Relaxed structures from a DFT study of the reaction P(SiH3)3(g) → P(SiH3)2* + SiH3* (dissociative adsorption; the two halves go to facing atoms of two dimer rows) at whichever two nearby dimer atoms give the lowest path (bare Ge and bare Ge) on clean Ge(001)-2×1

They can include metastable forms and reference structures, such as a clean host or a free molecule. Learned potentials proposed many of the starting structures, and made any amorphous part.

A slab (Ge112H41PSi3), relaxed in r2SCAN+rVV10 with the first 64 atoms held:
157
Lattice="16.001 0 0 0 16.001 0 0 0 27.5" pbc="T T F"
H 2 0.829 6
H 6 0.829 6
H 10.001 0.829 6
H 14.001 0.829 6
H 2 3.171 6
H 6 3.171 6
H 10.001 3.171 6
H 14.001 3.171 6
H 2 4.829 6
H 6 4.829 6
H 10.001 4.829 6
H 14.001 4.829 6
H 2 7.171 6
H 6 7.171 6
H 10.001 7.171 6
H 14.001 7.171 6
H 2 8.83 6
H 6 8.83 6
H 10.001 8.83 6
H 14.001 8.83 6
H 2 11.172 6
H 6 11.172 6
H 10.001 11.172 6
H 14.001 11.172 6
H 2 12.83 6
H 6 12.83 6
H 10.001 12.83 6
H 14.001 12.83 6
H 2 15.172 6
H 6 15.172 6
H 10.001 15.172 6
H 14.001 15.172 6
Ge 2 2 7
Ge 6 2 7
Ge 10.001 2 7
Ge 14.001 2 7
Ge 2 6 7
Ge 6 6 7
Ge 10.001 6 7
Ge 14.001 6 7
Ge 2 10.001 7
Ge 6 10.001 7
Ge 10.001 10.001 7
Ge 14.001 10.001 7
Ge 2 14.001 7
Ge 6 14.001 7
Ge 10.001 14.001 7
Ge 14.001 14.001 7
Ge 0 2 8.414
Ge 4 2 8.414
Ge 8.001 2 8.414
Ge 12.001 2 8.414
Ge 0 6 8.414
Ge 4 6 8.414
Ge 8.001 6 8.414
Ge 12.001 6 8.414
Ge 0 10.001 8.414
Ge 4 10.001 8.414
Ge 8.001 10.001 8.414
Ge 12.001 10.001 8.414
Ge 0 14.001 8.414
Ge 4 14.001 8.414
Ge 8.001 14.001 8.414
Ge 12.001 14.001 8.414
Ge 4.065 0 9.824
Ge 7.993 -0.001 9.831
Ge 12.062 -0.001 9.828
Ge 15.986 0 9.829
Ge 4.023 3.998 9.823
Ge 7.944 4.001 9.828
Ge 12.014 3.997 9.821
Ge 15.944 4 9.823
Ge 4.063 8.001 9.823
Ge 7.972 7.998 9.818
Ge 12.046 8.001 9.82
Ge 15.988 8 9.824
Ge 4.017 12.001 9.825
Ge 7.938 12.004 9.824
Ge 12.013 12.005 9.819
Ge 15.944 12.003 9.821
Ge 2.033 -0.001 11.146
Ge 1.978 3.994 11.139
Ge 9.979 4.001 11.149
Ge 2.033 8.001 11.144
Ge 10.011 7.994 11.133
Ge 1.972 11.998 11.145
Ge 9.974 12.001 11.138
Ge 10.039 15.995 11.164
Ge 6.031 0.001 11.331
Ge 14.027 0.002 11.337
Ge 5.975 4.008 11.337
Ge 13.971 3.995 11.322
Ge 6.023 8 11.335
Ge 14.018 8.002 11.313
Ge 5.971 11.995 11.334
Ge 13.973 12.015 11.316
Ge 1.999 1.999 12.537
Ge 9.996 2.003 12.546
Ge 2.008 5.992 12.52
Ge 9.962 6.001 12.519
Ge 1.995 10 12.538
Ge 9.936 9.998 12.49
Ge 1.999 13.998 12.533
Ge 10 13.985 12.553
Ge 5.998 2.002 12.79
Ge 13.999 2.006 12.798
Ge 6.011 6.003 12.807
Ge 14.015 6.003 12.772
Ge 6.004 9.999 12.8
Ge 14.015 10.009 12.758
Ge 5.998 14.001 12.789
Ge 13.999 14.001 12.801
Ge 11.881 9.998 14.005
Ge 3.913 1.875 14.132
Ge 11.912 1.867 14.144
Ge 0.086 2.135 14.134
Ge 8.079 2.13 14.138
Ge 0.103 5.867 14.097
Ge 8.117 5.921 14.122
Ge 11.902 6.03 14.075
Ge 3.91 6.139 14.131
Ge 3.91 9.866 14.134
Ge 0.079 10.135 14.124
Ge 8.106 10.094 14.109
Ge 0.089 13.873 14.13
Ge 8.077 13.865 14.137
Ge 3.912 14.13 14.129
Ge 11.915 14.147 14.155
Ge 0.986 0.003 14.917
Ge 3.014 4.007 14.914
Ge 10.949 3.959 14.948
Ge 0.962 8.001 14.919
Ge 3.013 11.999 14.914
Ge 8.978 15.998 14.918
Ge 10.954 12.047 14.965
Ge 8.655 8.014 15.309
Ge 11.166 8.036 15.318
Ge 3.375 0.001 15.741
Ge 0.62 4.015 15.738
Ge 8.567 4.025 15.737
Ge 0.619 11.999 15.743
Ge 8.548 11.975 15.745
Ge 11.367 0.009 15.755
Ge 3.362 8.002 15.76
H 14.777 7.844 16.417
H 13.772 10.414 16.679
H 13.693 5.726 16.862
H 11.551 11.13 17.292
Si 13.877 7.112 17.364
Si 7.955 8.037 17.583
H 6.469 8.105 17.612
P 11.863 8.078 17.567
Si 12.657 10.177 17.636
H 8.402 6.806 18.28
H 8.508 9.227 18.277
H 14.54 7.08 18.692
H 13.117 10.48 19.014

A slab (Ge112H41PSi3), relaxed in r2SCAN+rVV10 with the first 64 atoms held:
157
Lattice="16.001 0 0 0 16.001 0 0 0 27.5" pbc="T T F"
H 2 0.829 6
H 6 0.829 6
H 10.001 0.829 6
H 14.001 0.829 6
H 2 3.171 6
H 6 3.171 6
H 10.001 3.171 6
H 14.001 3.171 6
H 2 4.829 6
H 6 4.829 6
H 10.001 4.829 6
H 14.001 4.829 6
H 2 7.171 6
H 6 7.171 6
H 10.001 7.171 6
H 14.001 7.171 6
H 2 8.83 6
H 6 8.83 6
H 10.001 8.83 6
H 14.001 8.83 6
H 2 11.172 6
H 6 11.172 6
H 10.001 11.172 6
H 14.001 11.172 6
H 2 12.83 6
H 6 12.83 6
H 10.001 12.83 6
H 14.001 12.83 6
H 2 15.172 6
H 6 15.172 6
H 10.001 15.172 6
H 14.001 15.172 6
Ge 2 2 7
Ge 6 2 7
Ge 10.001 2 7
Ge 14.001 2 7
Ge 2 6 7
Ge 6 6 7
Ge 10.001 6 7
Ge 14.001 6 7
Ge 2 10.001 7
Ge 6 10.001 7
Ge 10.001 10.001 7
Ge 14.001 10.001 7
Ge 2 14.001 7
Ge 6 14.001 7
Ge 10.001 14.001 7
Ge 14.001 14.001 7
Ge 0 2 8.414
Ge 4 2 8.414
Ge 8.001 2 8.414
Ge 12.001 2 8.414
Ge 0 6 8.414
Ge 4 6 8.414
Ge 8.001 6 8.414
Ge 12.001 6 8.414
Ge 0 10.001 8.414
Ge 4 10.001 8.414
Ge 8.001 10.001 8.414
Ge 12.001 10.001 8.414
Ge 0 14.001 8.414
Ge 4 14.001 8.414
Ge 8.001 14.001 8.414
Ge 12.001 14.001 8.414
Ge 4.065 0 9.824
Ge 7.993 0.002 9.831
Ge 12.062 0 9.828
Ge 15.986 0 9.829
Ge 4.017 4 9.825
Ge 7.938 3.998 9.824
Ge 12.013 3.996 9.819
Ge 15.945 3.998 9.821
Ge 4.063 8 9.823
Ge 7.973 8.003 9.818
Ge 12.047 8 9.82
Ge 15.989 8.001 9.824
Ge 4.024 12.002 9.823
Ge 7.944 12.001 9.828
Ge 12.014 12.003 9.821
Ge 15.944 12.001 9.823
Ge 2.033 0.002 11.146
Ge 1.972 4.002 11.145
Ge 9.974 4 11.138
Ge 2.033 8.001 11.144
Ge 10.012 8.009 11.133
Ge 1.978 12.007 11.138
Ge 9.979 12 11.149
Ge 10.039 0.007 11.164
Ge 6.031 -0.001 11.331
Ge 5.97 4.006 11.334
Ge 13.973 3.987 11.316
Ge 6.024 8.001 11.335
Ge 14.018 8 11.313
Ge 5.976 11.993 11.337
Ge 13.97 12.007 11.322
Ge 14.027 15.999 11.337
Ge 1.999 2.003 12.536
Ge 1.995 6.001 12.536
Ge 9.938 6.004 12.489
Ge 2.009 10.009 12.521
Ge 9.961 10.001 12.521
Ge 2 14.002 12.534
Ge 9.995 13.998 12.543
Ge 9.999 2.015 12.555
Ge 5.997 2.001 12.787
Ge 13.998 2.001 12.799
Ge 6.003 6.002 12.802
Ge 14.015 5.993 12.758
Ge 6.011 9.998 12.806
Ge 14.014 9.999 12.771
Ge 5.998 13.999 12.791
Ge 13.998 13.996 12.8
Ge 11.882 6.005 14.005
Ge 3.913 1.873 14.13
Ge 0.086 2.126 14.131
Ge 8.074 2.135 14.137
Ge 0.081 5.864 14.122
Ge 8.107 5.906 14.108
Ge 3.908 6.137 14.134
Ge 3.912 9.863 14.131
Ge 11.902 9.972 14.077
Ge 0.101 10.132 14.096
Ge 8.115 10.079 14.124
Ge 0.088 13.864 14.132
Ge 8.08 13.869 14.138
Ge 3.911 14.128 14.129
Ge 11.909 14.136 14.142
Ge 11.917 1.856 14.156
Ge 8.978 0.003 14.918
Ge 3.013 4.004 14.915
Ge 0.961 7.998 14.919
Ge 3.013 11.995 14.912
Ge 10.948 12.044 14.95
Ge 0.986 15.996 14.916
Ge 10.953 3.955 14.964
Ge 8.655 7.986 15.309
Ge 11.165 7.967 15.319
Ge 3.375 0 15.741
Ge 0.618 4 15.742
Ge 8.548 4.025 15.743
Ge 0.62 11.984 15.736
Ge 8.566 11.976 15.739
Ge 3.362 8 15.76
Ge 11.367 15.994 15.755
H 14.77 8.145 16.405
H 13.758 5.576 16.696
H 13.705 10.269 16.869
H 11.527 4.877 17.292
Si 13.88 8.878 17.36
Si 12.638 5.822 17.644
H 6.469 7.863 17.61
P 11.86 7.926 17.569
Si 7.953 7.953 17.582
H 8.524 6.77 18.276
H 8.382 9.19 18.28
H 14.551 8.898 18.685
H 13.086 5.514 19.026

A slab (Ge112H41PSi3), relaxed in r2SCAN+rVV10 with the first 64 atoms held:
157
Lattice="16.001 0 0 0 16.001 0 0 0 27.5" pbc="T T F"
H 2 0.829 6
H 6 0.829 6
H 10.001 0.829 6
H 14.001 0.829 6
H 2 3.171 6
H 6 3.171 6
H 10.001 3.171 6
H 14.001 3.171 6
H 2 4.829 6
H 6 4.829 6
H 10.001 4.829 6
H 14.001 4.829 6
H 2 7.171 6
H 6 7.171 6
H 10.001 7.171 6
H 14.001 7.171 6
H 2 8.83 6
H 6 8.83 6
H 10.001 8.83 6
H 14.001 8.83 6
H 2 11.172 6
H 6 11.172 6
H 10.001 11.172 6
H 14.001 11.172 6
H 2 12.83 6
H 6 12.83 6
H 10.001 12.83 6
H 14.001 12.83 6
H 2 15.172 6
H 6 15.172 6
H 10.001 15.172 6
H 14.001 15.172 6
Ge 2 2 7
Ge 6 2 7
Ge 10.001 2 7
Ge 14.001 2 7
Ge 2 6 7
Ge 6 6 7
Ge 10.001 6 7
Ge 14.001 6 7
Ge 2 10.001 7
Ge 6 10.001 7
Ge 10.001 10.001 7
Ge 14.001 10.001 7
Ge 2 14.001 7
Ge 6 14.001 7
Ge 10.001 14.001 7
Ge 14.001 14.001 7
Ge 0 2 8.414
Ge 4 2 8.414
Ge 8.001 2 8.414
Ge 12.001 2 8.414
Ge 0 6 8.414
Ge 4 6 8.414
Ge 8.001 6 8.414
Ge 12.001 6 8.414
Ge 0 10.001 8.414
Ge 4 10.001 8.414
Ge 8.001 10.001 8.414
Ge 12.001 10.001 8.414
Ge 0 14.001 8.414
Ge 4 14.001 8.414
Ge 8.001 14.001 8.414
Ge 12.001 14.001 8.414
Ge 4.063 0.001 9.823
Ge 12.06 -0.001 9.829
Ge 15.984 0 9.831
Ge 4.021 3.998 9.823
Ge 7.945 4.001 9.828
Ge 12.015 3.997 9.821
Ge 15.94 4.001 9.825
Ge 4.064 8 9.82
Ge 7.975 7.997 9.817
Ge 12.047 8.001 9.82
Ge 15.988 8 9.824
Ge 4.018 12.002 9.821
Ge 7.94 12.004 9.823
Ge 12.013 12.004 9.82
Ge 15.941 12.003 9.822
Ge 7.995 15.999 9.832
Ge 2.032 0 11.146
Ge 1.975 3.994 11.139
Ge 9.982 3.997 11.15
Ge 2.035 8 11.139
Ge 10.013 7.99 11.135
Ge 1.972 12.005 11.139
Ge 9.975 11.998 11.141
Ge 10.039 15.989 11.17
Ge 6.029 0.003 11.328
Ge 14.023 0 11.342
Ge 5.975 4.006 11.333
Ge 13.967 3.998 11.329
Ge 6.024 7.999 11.33
Ge 14.017 8.003 11.314
Ge 5.97 11.998 11.328
Ge 13.97 12.014 11.321
Ge 1.997 1.999 12.537
Ge 9.991 2 12.549
Ge 2.011 5.994 12.52
Ge 9.974 5.995 12.521
Ge 2.004 10.004 12.523
Ge 9.934 9.994 12.492
Ge 1.999 14 12.534
Ge 10.007 13.979 12.56
Ge 5.996 2.003 12.79
Ge 13.995 2.005 12.802
Ge 6.013 6 12.798
Ge 14.01 6.01 12.781
Ge 6.005 10.001 12.789
Ge 14.013 10.006 12.763
Ge 5.997 14.003 12.783
Ge 13.993 13.999 12.811
Ge 11.871 9.998 14.008
Ge 3.911 1.877 14.129
Ge 11.906 1.868 14.145
Ge 0.084 2.135 14.134
Ge 8.074 2.13 14.143
Ge 0.102 5.872 14.104
Ge 8.12 5.918 14.105
Ge 11.902 6.039 14.104
Ge 3.918 6.135 14.127
Ge 3.915 9.874 14.12
Ge 0.094 10.137 14.11
Ge 8.096 10.101 14.104
Ge 0.089 13.873 14.131
Ge 8.074 13.864 14.127
Ge 3.914 14.135 14.127
Ge 11.91 14.138 14.173
Ge 0.987 0.004 14.919
Ge 3.013 4.009 14.916
Ge 0.987 8.003 14.903
Ge 3.017 12.003 14.91
Ge 8.974 15.995 14.916
Ge 10.942 3.96 14.955
Ge 10.965 12.029 15.019
Ge 8.614 8.011 15.304
Ge 11.127 8.049 15.329
Ge 3.378 0.004 15.741
Ge 0.617 4.015 15.739
Ge 8.558 4.033 15.736
Ge 3.378 8.007 15.743
Ge 0.624 11.996 15.737
Ge 8.523 11.98 15.743
Ge 11.359 0.011 15.758
H 14.121 9.867 16.34
H 14.729 7.538 16.579
H 11.678 11.182 17.016
Si 14.008 8.674 17.222
H 6.531 6.995 17.465
Si 7.707 7.902 17.509
P 11.871 8.085 17.56
H 7.262 9.247 17.955
Si 11.244 10.168 18.067
H 9.768 10.262 18.16
H 8.693 7.37 18.485
H 14.649 8.978 18.526
H 11.879 10.584 19.343
